Calculated properties

## the aqueous cleavage of the Si-N bond of SiF2-NH in the ring SiF2NH(SiH2NH)3 (a cluster model of silicon nitride) by H3PO4, 3 further explicit waters, etchant at 1 mol/L, a second alternative to the lowest path found, associative path
ωB97M-V/C-PCM//B3LYP-D4 results
remark: this method missed its lab check; ωB97M-V's Si-N barriers are far below those from measured etch rates
activation free energy at 25 °C (largest rise from the reactants or any earlier minimum): 67.4 kJ/mol

## Ga-N bond breaking by H2O in the water-solvated GaF2(H2O)-NHGa(OH)2(H2O) cluster model of GaN, microsolvated by 3 additional waters, hydrolysis in pure water
r²SCAN-D4/SMD//B3LYP-D4 results
remark: this method missed its lab check; the metal has fewer neighbors than in many solids, so may react far more easily than its film; the metal may hold too few waters; ωB97M-V's barriers on metals are below measured ones; forms with a further bridge, which can be much lower, were left out
activation free energy at 25 °C (largest rise from the reactants or any earlier minimum): 58.9 kJ/mol
common logarithm of the transition-state theory (TST) rate per bond per second in pure water at 25 °C: 2.5